Computed values

When a (11-20)-oriented In2NAs surface (space group No. 156) (7.7 Å thick film) is calculated with GGA-PBEsol, the ⟨d_NN⟩ is 2.236 Å, the film thickness t from the outermost nuclear positions is 7.175 Å and the smallest interatomic separation is 2.071 Å.
When ordered In0.5Ga0.5Te0.5Se0.5 (space group No. 10) is calculated with GGA-PBE (remark: doubtful: the cell and its end members may not have kept one structure), the ΔE_mix vs. P2/m InGaTe2 and P2/m InGaSe2 is 27.27 meV per atom.